compound  space group  case  method  remark  surface energy γ [J/m^2]
Sr<sub>2</sub>P (10-11)  R-3m  11.2 Å thick  hybrid DFT (HSE06)  doubtful: it includes the strain energy of another functional's geometry  0.47
ScNbB3  Cmcm  (001) surface, 7.8 Å film  DFT (PBEsol)  -  3.52
Pd4Au2Cu5  C2/m  (001) surface, 11.6 Å film  PET-OMat-S (machine-learned potential)  -  1.31
Al<sub>2</sub>Ir<sub>6</sub>B (111)  Fm-3m  13.6 Å thick  r2SCAN+rVV10  -  2.74
ordered Zr<sub>0.5</sub>Ti<sub>0.5</sub>B<sub>2</sub> (11-20)  P6/mmm  7.7 Å thick  DFT-LDA  doubtful: it includes the strain energy of another functional's geometry  4.23
HgSb<sub>2</sub> (110)  I4<sub>1</sub>/amd  10.3 Å thick  rMS-RPBEl  doubtful: it includes the strain energy of another functional's geometry  0.39
Mn<sub>2</sub>NbZr (110)  P4/mmm  4.3 Å thick  PBEsol+SOC  -  2.22
NiNb<sub>8</sub> (100)  I4/mmm  19.1 Å thick  PET-OMat-S (machine-learned potential)  -  2.46
Sn<sub>2</sub>GaZr<sub>5</sub> (100)  I4/mcm  11.1 Å thick  DFT (PBEsol)  -  1.75
InCu<sub>2</sub>Hf (110)  Fm-3m  8.9 Å thick  WC  doubtful: it includes the strain energy of another functional's geometry  1.82
InCuAg<sub>3</sub> (100)  Pnma  3.5 Å thick  DFT (PBEsol)  -  1.15
LaYbO3  Pnma  (100) surface, 12.0 Å film  DFT (r2SCAN)  -  1.14
Sc<sub>4</sub>AsTe<sub>3</sub> (100)  I4/mmm  14.2 Å thick  PET-MAD-S 1.6 (machine-learned potential)  -  0.36
ordered Mg<sub>0.5</sub>Zn<sub>0.5</sub>Se (110)  I-42d  8.2 Å thick  hybrid DFT (HSE06)  -  0.41
PbO2  C2/m  (001) surface, 8.4 Å film  DFT-LDA  doubtful: it includes the strain energy of another functional's geometry  0.94
HfRuSi  Pnma  (010) surface, 6.1 Å film  DFT (r2SCAN)  -  2.61
ReRb<sub>2</sub>I<sub>6</sub> (111)  Fm-3m  19.4 Å thick  SevenNet-l3i5+D3(BJ) (machine-learned potential)  not the ground state  0.14
Hg<sub>3</sub>SSe<sub>2</sub> (100)  Cmc2<sub>1</sub>  6.4 Å thick  DFT (r2SCAN)  -  0.19
Pt<sub>2</sub>Rh<sub>2</sub>Ti<sub>3</sub> (001)  C2/m  18.8 Å thick  DFT (r2SCAN)  -  2.04
ZnCd<sub>2</sub>S<sub>2</sub>Te (010)  Cm  6.2 Å thick  DFT (r2SCAN)  -  0.37
Ag<sub>4</sub>TiSc (110)  P4/mmm  9.7 Å thick  DFT (r2SCAN)  -  1.20
Sn<sub>6</sub>GaBa<sub>2</sub> (110)  Fm-3m  7.2 Å thick  DFT (r2SCAN)  -  0.37
ZrHfAs<sub>2</sub>S<sub>2</sub> (100)  Imm2  7.1 Å thick  HISS  doubtful: it includes the strain energy of another functional's geometry  1.48
MgHgS2  Pmc21  (010) surface, 21.0 Å film  hybrid DFT (HSE06)  -  0.22
RhTaP (001)  Pnma  14.3 Å thick  vdW-DF2  doubtful: it includes the strain energy of another functional's geometry  1.35
La2Pt2In  P4/mbm  (100) surface, 11.8 Å film  DFT (r2SCAN)  -  1.25
ordered Sr<sub>0.5</sub>Ca<sub>0.5</sub>O (110)  P4/mmm  12.4 Å thick  r2SCAN+D3(BJ)-ATM  -  0.75
SrMnF6  R-3m  (11-20) surface, 10.7 Å film  hybrid DFT (HSE06)  -  0.18
ZnInAsSe  R3m  (11-20) surface, 16.7 Å film  DFT-LDA  doubtful: it includes the strain energy of another functional's geometry  0.58
Ni<sub>3</sub>Pt<sub>2</sub>Co<sub>2</sub> (100)  C2/m  4.0 Å thick  DFT (PBEsol)  -  2.64
monoclinic iron(III) arsenate (010)  P2<sub>1</sub>/c  12.2 Å thick  hybrid DFT (HSE06)  not the ground state  0.67
Pd<sub>3</sub>Ti<sub>5</sub> (110)  P4/mmm  6.1 Å thick  vdW-DF2  doubtful: it includes the strain energy of another functional's geometry  1.70